DFT results

HSE06 run on As substituting for Si at the Σ3 (111)[1-10] symmetric tilt grain boundary in diamond-cubic Si, charge state q = 0, one solute per 1.16 nm² of boundary (remark: not checked against measurements; a carrier is delocalized, so it depends on the cell's size) finished: E_seg at the most favorable segregation site, relative to a substitutional site in bulk Si (negative if bound) = -0.04 eV